Computed values

compound, symmetry, system, lab value, method, remark, result
orthorhombic Cd5S3Se2(010) surface, #44, thickness t = 10.5 Å, -, HISS, -, calculated bandgap 2.69 eV
tetragonal Hf5Co4Zn, #123, -, -, MACE-MPA-0 (machine-learned potential), without LO-TO splitting, ω_max(Γ) 165 cm^-1
tetragonal HfTa5C6, #123, -, -, HISS, -, N(E) within ~0.4 eV of E_F 0.226 states/eV per atom
Ga2NP, -, "(110) film, about 9 Å thick (on the ordered crystal's own axes), with As for the outermost P", -, sX-LDA, -, EA 3.97 eV
Sc3AsS2, P-3m1, "(10-10) surface, 12.9 Å film", -, DFT (LDA), doubtful: it includes the strain energy of another functional's geometry, surface formation energy 1.54 J/m²
orthorhombic Rb2Cu2STe, #38, "neutral Rb vacancy defect (next to 4 Cu, 4 S and 1 Te), simulation box of 36 atoms", -, DFT-PBEsol, -, total spin moment m_s of the cell 0.911 μ_B; maximum local spin moment 0.057 μ_B
weissbergite (thallium antimony disulfide), -, "(100) face, thickness t = 8.6 Å", "bulk TlSbS2 (P-1): smallest direct gap = 1.69 eV (300 K, reflectivity)", r²SCAN+SOC, -, calculated E_g^dir 1.538 eV
Sc7Ga3N2, Cmmm, "neutral N vacancy, 24-atom cell, from the pure elements", -, DFT-PBEsol, -, formation energy E_f 4.92 eV
BaTl2S2, R-3m, "In substituting for Tl, 1 in 14", -, rVV10, -, substitution energy 0.03 eV
cubic MnRh2Ga(110) surface, #225, thickness t = 8.4 Å, -, HISS, doubtful: it includes the strain energy of another functional's geometry, surface formation energy 1.92 J/m²
hexagonal BaCaNi4Ge2(11-20) surface, #187, thickness t = 6.1 Å, -, DFT-r2SCAN, -, surface formation energy 1.18 J/m²
W3Mo3Al2, R32, "(10-10) surface, 10.1 Å film", -, DFT (LDA), doubtful: it includes the strain energy of another functional's geometry, surface formation energy 3.49 J/m²
tetragonal Nb5Se4, #87, "Nb-site Ti (7-fold site), site fraction 1/15", -, DFT-r2SCAN, -, unit-cell edge length a 9.913 Å; unit-cell edge length c 3.463 Å; average of the 7 shortest interatomic distances from the doping site 2.695 Å; relative change in mean atomic volume -0.247 %
rhombohedral Ag3Cu2Al2, #160, -, -, PET-MAD-S 1.6 (machine-learned potential), -, lowest zone-centre optic mode frequency (negative when imaginary) 41.01 cm^-1
tetragonal LaY5Al4, #123, -, -, DFT-r2SCAN, -, unit-cell edge length a 3.586 Å; unit-cell edge length c 20.16 Å; crystal density 4.429 g cm⁻³; average nearest-neighbor distance ⟨d_NN⟩ 3.161 Å; shortest interatomic distance d_min 3.109 Å
YFeIrSi2, I-4m2, "Co substituting for Fe, 1 in 5", -, DFT-PBEsol, -, N(E) within ~0.4 eV of E_F 0.507 states/eV per atom